{"compound": "MgIr2Sn2", "space_group": "Pmmn, no. 59", "system": "neutral missing iridium atom (8-fold site), 30-atom supercell", "method": "r2SCAN", "DOS near EF (about ±0.4 eV) [states/eV per atom]": 0.349}
{"compound": "ScPdP(001) surface", "space_group": "Pnma, no. 62", "system": "d_slab = 14.9 Å", "method": "r2SCAN", "computed energy band gap [eV]": 0.0}
{"compound": "Fe2Co2Ge", "space_group": "R-3m, no. 166", "method": "r2SCAN+rVV10", "magnetic moment per atom [Bohr magnetons per atom]": 1.7}
{"compound": "YTi2Ga2(100) surface", "space_group": "I4/mmm, no. 139", "system": "d_slab = 6.0 Å", "method": "PBEsol", "work function φ [eV]": 3.8}
{"compound": "Rb2CaThSe4", "space_group": "P2/m", "system": "Gd substituting for Th, 1 in 4", "method": "r2SCAN", "remark": "doubtful", "total spin magnetic moment of the cell [μB]": 6.62, "largest local magnetic moment (spin contribution) [μB]": 6.992}
{"compound": "Ba4Ru3O10", "space_group": "Cmce, no. 64", "system": "bismuth at the ruthenium position (site 1 of 2), on 1 of 6 sublattice sites", "method": "PBEsol", "remark": "doubtful", "ΔE_sub [eV]": 1.7}
{"compound": "NaMnO4", "space_group": "P21/c", "system": "neutral O vacancy (site 4 of 4), 24-atom cell, from the pure elements", "method": "r2SCAN", "defect formation enthalpy ΔHf [eV]": 1.3}
{"compound": "TaNb2W2Mo", "system": "(100) film, about 10 Å thick (on the ordered crystal's own axes), with Ti for the outermost Mo", "method": "PBEsol", "mean nearest-neighbor separation [Å]": 2.675, "thickness d from the bottommost to the topmost atom [Å]": 7.919, "nearest-neighbour distance from a substitution site to the rest of the slab [Å]": 2.725}
{"compound": "Cu2CdSiS2Te2", "space_group": "C2, no. 5", "system": "arsenic at the tellurium position, on 1 of 8 sublattice sites", "method": "LDA", "remark": "doubtful: it includes the strain energy of another functional's geometry", "ΔE_sub [eV]": 0.6}
{"compound": "CaMgPt2Al", "system": "(100)-oriented film, thickness of about 10 Å, with substitution of the outermost Al by In", "method": "PBEsol", "mean nearest-neighbor separation [Å]": 2.635, "thickness d from the bottommost to the topmost atom [Å]": 8.658, "nearest-neighbour distance from a substitution site to the rest of the slab [Å]": 2.638}
{"compound": "Hf6GaSb2(10-10) surface", "space_group": "P-62m, no. 189", "system": "d_slab = 19.4 Å", "method": "r2SCAN+D3(BJ)-ATM", "DOS near EF (about ±0.2 eV) [states/eV per atom]": 0.658}
{"compound": "Zr2Al2Si2C5", "space_group": "R-3m, no. 166", "system": "gallium at the aluminum position, Ga doping level: 12.5%", "method": "HISS", "remark": "doubtful: differences from other cells or methods may come from unequal k-meshes, smearings or other settings", "DOS near EF (about ±0.4 eV) [states/eV per atom]": 0.102}